Computed values

Pb(OH)Cl (lead chloride hydroxide) in C2/m by r²SCAN+rVV10 → electrons per atom (filled shells, H 1s) 0.3, band centre from the valence band top (filled shells, H 1s) -5.76 eV, electrons per atom (filled shells, Cl 3p) 5.5, band centre from the valence band top (filled shells, Cl 3p) -1.70 eV
KLiAgF6 in C2 by r2SCAN → distance to the next valence band of its spin 1.10 eV, distance to the valence top of the other spin 0.98 eV
Pd4AuSe8 in F-43m by r2SCAN → formation energy -0.26 eV per atom
YTi2O5 in Pmmn by r²SCAN+U → density 4.32 g/cm³
Ti8C3As2N3 in P-3m1 by r2SCAN → shear modulus 140 GPa, Young's modulus 348 GPa, Poisson ratio 0.24, density 5.58 g/cm³, hydrostatic bulk modulus 224 GPa, universal anisotropy index 0.17
CoCu3Ga6 in P3m1 by r2SCAN → unscreened plasma energy of free electrons 5.17 eV, least unscreened plasma energy over polarisations 2.99 eV, lowest plasmon 14.80 eV, plasmonic quality −ε1/ε2 at 633 nm 0.11, sunlight absorbed by an opaque piece 38 %, daylight through a 10 nm film 19 %
V4O9 in Cmmm by r²SCAN+U → electron density of states mass 4.1 m_e, effective density of conduction states at 300 K 2.1e+20 per cm³, distance to the next conduction band of its spin 0.04 eV, distance to the conduction bottom of the other spin 0.62 eV, hole mass 2.0 m_e, hole density of states mass 1.7 m_e
ordered CoAs0.25P0.75 in Pm by r2SCAN → bulk modulus 187 GPa
ordered Ta0.5Nb0.5Co2 in F-43m by r2SCAN → mean Bader basin volume (Ta) 14.8 Å³, mean Bader basin volume (Nb) 14.2 Å³, mean Bader basin volume (Co) 12.1 Å³
FeNi9Pt2 in P4/mmm by r2SCAN → calculated band gap with spin-orbit coupling 0.00 eV
Y3As2Te in P-3m1 by r²SCAN+rVV10 → states at the Fermi level 0.23 per eV per atom
Sr2MnTiO6 in Fm-3m by r²SCAN+U → bulk modulus 189 GPa
Li3NdY2Se6 in C2/m by HSE06 (remark: 4f levels left out) → calculated band gap 2.30 eV
Cu2Ga2Se7Cl8 in C2/c by r²SCAN+rVV10 → volume 27.1 Å³ per atom
Bi2SbTe3 in P-3m1 by r²SCAN+rVV10 → sunlight absorbed by an opaque piece 34 %, daylight through a 10 nm film 7 %, width of hyperbolic range 0.00 eV, mean interband ε2 from 800 to 2500 nm 30
NaCaScCl6 in P-31c by r²SCAN+rVV10 → formation energy -2.53 eV per atom